At the N12 level, ZnCdHg6S4Te2Se2 (Cm) shows an excess enthalpy over a mechanical mixture of Imm2 CdHg3S2TeSe and Imm2 ZnHg3S2TeSe of 0.550 meV per atom.